compound, symmetry, case, method, result
BaSrLa2Zn4Si4, No. 12, -, HSE06, density of electronic states g(E) within roughly 0.4 eV on either side of the Fermi level 0.352 states/eV per atom; ω_max(Γ) of the simulation cell 312.9 1/cm
PbGe3, No. 122, -, SCAN, density of electronic states g(E) within roughly 0.4 eV on either side of the Fermi level 0.096 states/eV per atom
LaHgHfBi3, No. 11, -, HISS, density of electronic states g(E) within roughly 0.4 eV on either side of the Fermi level 0.285 states/eV per atom
Mg2CdSc6Zn3, Cmmm, -, HISS+SOC, density of electronic states g(E) within roughly 0.4 eV on either side of the Fermi level 0.552 states/eV per atom
HfSn3S6Te2, No. 156, -, r2SCAN+D3(BJ), density of electronic states g(E) within roughly 0.4 eV on either side of the Fermi level 0.171 states/eV per atom
SnGe2Sb2Te6, R3m, at 4 GPa, HSE06, density of electronic states g(E) within roughly 0.4 eV on either side of the Fermi level 0.189 states/eV per atom
TaVSn, No. 74, -, OFR2, density of electronic states g(E) within roughly 0.4 eV on either side of the Fermi level 0.781 states/eV per atom
ZrNb3S8, No. 164, -, LDA, density of electronic states g(E) within roughly 0.4 eV on either side of the Fermi level 0.520 states/eV per atom
In2Ga3P3Te3, No. 25, -, r2SCAN, density of electronic states g(E) within roughly 0.4 eV on either side of the Fermi level 0.063 states/eV per atom; ω_max(Γ) of the simulation cell 362.3 1/cm
YFeB, No. 129, -, r2SCAN+rVV10, density of electronic states g(E) within roughly 0.4 eV on either side of the Fermi level 0.570 states/eV per atom; DOS spin polarization near EF -29.93 %; largest on-site spin moment 1.834 μ_B
CaCo2Ge2, No. 69, -, r2SCAN, density of electronic states g(E) within roughly 0.4 eV on either side of the Fermi level 0.467 states/eV per atom; ω_max(Γ) of the simulation cell 305.0 1/cm
Zr3Mo, No. 74, -, HSE06, density of electronic states g(E) within roughly 0.4 eV on either side of the Fermi level 0.757 states/eV per atom
Sc8In, I4/mmm, -, r2SCAN-L, density of electronic states g(E) within roughly 0.4 eV on either side of the Fermi level 1.657 states/eV per atom
Ta2NbSi2, P4/mbm, -, PBEsol, density of electronic states g(E) within roughly 0.4 eV on either side of the Fermi level 0.554 states/eV per atom; GH 123.8 GPa; E_Hill 311.9 GPa; C11 381.0 GPa; C12 133.9 GPa; C13 153.5 GPa
NbV5In2, No. 139, -, PBEsol, density of electronic states g(E) within roughly 0.4 eV on either side of the Fermi level 0.803 states/eV per atom; ω_max(Γ) of the simulation cell 294.7 1/cm; alloy formation enthalpy from the P4/mmm parent compounds Nb3In and V3In 24.93 meV per atom
Zr4Hf3TiGe4, No. 121, -, PBEsol, density of electronic states g(E) within roughly 0.4 eV on either side of the Fermi level 0.713 states/eV per atom; GH 58.61 GPa; E_Hill 153.0 GPa; C11 232.5 GPa; C12 61.67 GPa; C13 78.61 GPa
Ag2Ge4Sb5As, No. 8, -, PBEsol, density of electronic states g(E) within roughly 0.4 eV on either side of the Fermi level 0.213 states/eV per atom; GH 19.28 GPa; E_Hill 51.67 GPa; Voigt-Reuss-Hill Poisson ratio ν_VRH 0.340; longitudinal sound velocity vl (polycrystalline) 3.699 km/s; transverse sound velocity vt of the polycrystalline aggregate 1.823 km/s
Ir2CuZn, No. 99, -, r2SCAN+rVV10+SOC, density of electronic states g(E) within roughly 0.4 eV on either side of the Fermi level 0.666 states/eV per atom
B2 ScZn, Pm-3m, -, LDA+U, density of electronic states g(E) within roughly 0.4 eV on either side of the Fermi level 0.888 states/eV per atom
TiSSe, No. 156, -, AM05, density of electronic states g(E) within roughly 0.4 eV on either side of the Fermi level 0.512 states/eV per atom
Sn4Si5Ge, No. 44, -, PBEsol, density of electronic states g(E) within roughly 0.4 eV on either side of the Fermi level 0.108 states/eV per atom; GH 36.81 GPa; E_Hill 92.63 GPa; ω_max(Γ) of the simulation cell 415.5 1/cm; alloy formation enthalpy from the Imm2 parent compounds Sn2Si3 and Sn2Ge3 3.556 meV per atom; Voigt-Reuss-Hill Poisson ratio ν_VRH 0.258
TaNb3Mo3Pt, Pmmm, -, r2SCAN, density of electronic states g(E) within roughly 0.4 eV on either side of the Fermi level 0.675 states/eV per atom; ω_max(Γ) of the simulation cell 252.8 1/cm; alloy formation enthalpy from the Pmmm parent compounds Nb4Mo3Pt and Ta4Mo3Pt -1.548 meV per atom
MgCu4P2, No. 136, -, HSE03, density of electronic states g(E) within roughly 0.4 eV on either side of the Fermi level 0.096 states/eV per atom
312 MAX phase Ti3C2Ge, -, -1.6% (0001) biaxial strain, HISS+SOC, density of electronic states g(E) within roughly 0.4 eV on either side of the Fermi level 0.249 states/eV per atom
V5NbC2N4, No. 38, -, r2SCAN, density of electronic states g(E) within roughly 0.4 eV on either side of the Fermi level 0.334 states/eV per atom
Y2GaP, No. 12, -, PBEsol, density of electronic states g(E) within roughly 0.4 eV on either side of the Fermi level 0.491 states/eV per atom; ω_max(Γ) of the simulation cell 309.5 1/cm
BaRh2GaAs, No. 107, -, BLYP, density of electronic states g(E) within roughly 0.4 eV on either side of the Fermi level 0.351 states/eV per atom
Zr2Nb2SnGe, No. 63, -, r2SCAN, density of electronic states g(E) within roughly 0.4 eV on either side of the Fermi level 0.544 states/eV per atom; ω_max(Γ) of the simulation cell 267.9 1/cm
CuAl2-type AgIn2, -, -, r2SCAN-L, density of electronic states g(E) within roughly 0.4 eV on either side of the Fermi level 0.412 states/eV per atom
Sn7Ge3PbSi, P3m1, at 4.5 GPa, LDA, density of electronic states g(E) within roughly 0.4 eV on either side of the Fermi level 0.065 states/eV per atom
tungsten(IV) selenide, No. 136, -, SCAN, density of electronic states g(E) within roughly 0.4 eV on either side of the Fermi level 0.610 states/eV per atom
La5Au, P4/mmm, -, BEEF-vdW, density of electronic states g(E) within roughly 0.4 eV on either side of the Fermi level 1.583 states/eV per atom